DFT results

HSE06 gives monoclinic CdTlSbTe3 [Cc] a calculated minimum vertical gap between the valence and conduction bands of 1.20 eV.